DFT results

compound & theory & remark & segregation energy from the same defect in bulk WSi2 (negative if bound) [eV] \\
\hline
diffusion of the pair of substitutional Ti and a vacancy on Si sites along the (112)[1-10] symmetric tilt grain boundary in C11b WSi2 & RPBE & not checked against measurements & -1.92 \\